Simulation summary

Compound; Space group; Theory; Modulus of elasticity in shear [GPa]; Young's modulus of elasticity [GPa]
Mn₃ZnB₄; Pmmm, #47; DFT-PBEsol; 150; 365
CaNiFeO(PO₄)₂; Pnma, #62; r2SCAN+U; 44; 116